We ran r2SCAN meta-GGA on Zr2AsN in P6_3/mmc and found that its average QTAIM charge of Zr is 1.73 e, its average QTAIM charge of As is -1.50 e and its average QTAIM charge of N is -1.97 e.
We ran r2SCAN meta-GGA on L21 Ru2MnGa and found that its average QTAIM charge of Ru is -0.58 e, its average QTAIM charge of Mn is 0.75 e and its average QTAIM charge of Ga is 0.41 e.
We ran r2SCAN meta-GGA on NiIn3 in Cmcm and found that its average QTAIM charge of Ni is -0.56 e and its average QTAIM charge of In is 0.19 e.
We ran r²SCAN+U on SrMoAsO6 in P312 and found that its average QTAIM charge of Sr is 1.72 e, its average QTAIM charge of Mo is 2.66 e, its average QTAIM charge of As is 2.85 e and its average QTAIM charge of O is -1.21 e.
When Ni2PtS6 in C2/m is calculated with r²SCAN+rVV10, the average QTAIM charge of Ni is 0.75 e, the average QTAIM charge of Pt is 0.54 e and the average QTAIM charge of S is -0.34 e.
When CaAg2Zn4 in I4/mmm is calculated with r2SCAN meta-GGA, the average QTAIM charge of Ca is 1.36 e, the average QTAIM charge of Ag is -0.37 e and the average QTAIM charge of Zn is -0.15 e.
We ran r²SCAN+rVV10 on AgPdSbSe3 in P212121 and found that its average QTAIM charge of Ag is 0.32 e, its average QTAIM charge of Pd is 0.14 e, its average QTAIM charge of Sb is 0.95 e and its average QTAIM charge of Se is -0.47 e.
We ran r2SCAN meta-GGA on Sr2Mg3Si4 in C2/m and found that its average QTAIM charge of Sr is 1.35 e, its average QTAIM charge of Mg is 1.50 e and its average QTAIM charge of Si is -1.80 e.